First-principles data

Task: estimate the DFT-LDA result for rock-salt SnP (remark: doubtful: it includes the strain energy of another functional's geometry).
Answer: E − E(I4mm) -2.79 meV per atom

Q: What does DFT (PBEsol) give for ordered PbZr0.5Ti0.5O3 [R3m, rhombohedral]?
A: The E − E(I4mm) is -0.90 meV per atom.

Task: estimate the MACE-MPA-0 (machine-learned potential) result for Ti2PbCaO6 [Amm2, orthorhombic].
Answer: E − E(I4mm) -20.77 meV per atom